Crystal & Space group & Case & Method & Remark & Result \\
\hline
TiPtCuAu & I-4m2 & - & LAK & doubtful: it includes the strain energy of another functional's geometry & formation energy -0.41 eV atom⁻¹ \\
YCoFeSiGe & Pmn2$_1$ & (2+2) SL & r²SCAN & - & average nearest-neighbor distance around Si (CN = 5) 2.318 Å \\
SiP & - & nanosheet, bilayer, parallel stacking, P over P & vdW-DF3-opt2 & - & electron affinity χ 4.69 eV \\
MgPb2SnS4 & C2/m & - & HSE06 & - & average nearest-neighbor distance around S (CN = 6) 2.885 Å \\